{"compound": "SnCu₂Tl₂S₄", "space_group": "Ibam, No. 72", "system": "gap: HSE06, wavelength: 589, thickness: 500", "method": "r²SCAN with independent particles and HSE06's gap, where absorption reaches 1 per μm", "remark": "by direct transitions alone, 0.68 eV above the indirect gap", "photon energy at which absorption reaches 1 per μm [eV]": 1.72}
{"compound": "Rb2LiVCl6", "space_group": "P-3m1", "method": "r²SCAN+rVV10", "formation energy [eV per atom]": -2.09}
{"compound": "AuBF₅", "space_group": "P4/n, No. 85", "method": "r²SCAN", "volume [Å³ per atom]": 13.1}
{"compound": "Th₂AcPS₄", "space_group": "I4/mcm, No. 140", "method": "HSE", "calculated band gap [eV]": 0.68}